Calculated properties

[r2SCAN ΔSCF on r2SCAN+rVV10 geometries] amorphous Al2O3 with 7.2 F atoms/nm², O atom (bonded to H and C, and to Al of the surface) of intact adsorbed iPrOH, surface concentration Γ = 0.90 nm⁻² (remark: not checked against measurements; one small patch, and a learned potential made the glass; the surface is metastable, as it has a lower form): core-level O 1s binding-energy shift (relative to O bonded to H and C in gaseous iPrOH) = 2.28 eV, initial-state part of the O 1s shift (relative to O bonded to H and C in gaseous iPrOH) = 3.40 eV, final-state (screening) part of the O 1s shift (relative to O bonded to H and C in gaseous iPrOH) = -1.12 eV
[PBEsol ΔSCF on r2SCAN+rVV10 geometries] clean m-HfO2(001), O atom (bonded to C, and to Hf of the surface) of intact adsorbed acetic acid, surface concentration Γ = 0.95 nm⁻² (remark: not checked against measurements; the surface is metastable, as it has a lower form; at best metastable, as a reacted form is lower; a bond of the surface opens): core-level O 1s binding-energy shift (relative to O bonded to C in gaseous AcOH) = -0.91 eV
[RPBE ΔSCF on r2SCAN+rVV10 geometries] bare C54-TiSi2(001), O atom (in O4Ru; bonded to Ru, and to Si and Ti of the surface; one of 4 alike) of reacted RuO4 (split into O3Ru (on Si and Ti) and O (on Si and Ti)), coverage 0.64 per nm² (remark: not checked against measurements; the thin slab distorts; the surface is metastable, as it has a lower form; other products may be lower): core-level O 1s binding-energy shift (relative to O bonded to Ru in gaseous RuO4, after adding the adsorbate-free surface's work function) = -5.00 eV
[PBEsol ΔSCF on r2SCAN geometries] m-zirconium dioxide, Mg–vacancy complex (Mg_Zr–v_O), charge 0, on the O site with 3 Zr at 2.05 to 2.16 Å, atom: O with 3 Zr at 2.10 to 2.23 Å and 1 Mg at 2.23 Å, 2.2 Å from the defect (remark: such values missed their lab check): core-level O 1s binding-energy shift (relative to the same site in the perfect crystal) = -0.49 eV, core-level O 1s binding-energy shift (relative to the mean over O's sites in the perfect crystal) = -0.26 eV
[HSE06 ΔSCF on r2SCAN geometries] beta-Ga2O3 (C2/m), Al on Ga's site next to interstitial O, charge 0, on the Ga site with 6 O at 1.94 to 2.07 Å and the O site with 3 Ga at 1.84 to 1.94 Å, atom: O with 1 O at 1.46 Å and 1 Ga at 1.92 Å, part of the defect (remark: such values missed their lab check): core-level O 1s binding-energy shift (relative to the mean over O's sites in the perfect crystal) = 1.22 eV
[LAK ΔSCF on r2SCAN geometries] low-density amorphous InGaZnO4 (5.24 g/cm³), O atom (neighbours Ga at 1.82 Å (which has 4 O), Zn at 1.98 Å (5 O), In at 2.08 Å (5 O)), quenched structure 7, no defects (remark: not checked against measurements; a learned potential made the glass): core-level O 1s binding-energy shift (relative to its element's mean in the defect-free film) = -0.39 eV
[PBEsol ΔSCF on HSE06 geometries] amorphous HfO2 on amorphous SiO2, O atom (bonded to 1 Si at 1.62 Å and 1 Hf at 1.97 Å with an angle of 132°; 2.4 Å from the defect's centre; 1.5 Å into the amorphous SiO2 from the interface) at interstitial H (charge -1; 2.3 Å into the amorphous SiO2 from the interface) in a stack (remark: atoms' shifts narrowly missed their lab check; one small model of the interface; includes this model's interface dipole): core-level O 1s binding-energy shift (relative to the mean line inside the amorphous HfO2 without the defect) = -0.14 eV, initial-state part of the O 1s shift (relative to the mean line inside the amorphous HfO2 without the defect) = -0.86 eV, final-state (screening) part of the O 1s shift (relative to the mean line inside the amorphous HfO2 without the defect) = 0.72 eV
[HSE06 ΔSCF on r2SCAN geometries] cubic indium(III) oxide, Ni substituting for In (Ni_In), charge +1, on the In site with 6 O at 2.18 Å, atom: O with 1 Ni at 1.94 Å and 3 In at 2.21 to 2.27 Å, 1.9 Å from the defect (remark: such values missed their lab check): core-level O 1s binding-energy shift (relative to the perfect crystal) = 0.37 eV